DFT results

crystal, symmetry, functional, net magnetic moment μ [μ_B/atom]
Cs2Mn3Te4 (cesium manganese telluride), "C222, orthorhombic", r²SCAN+rVV10, 0.6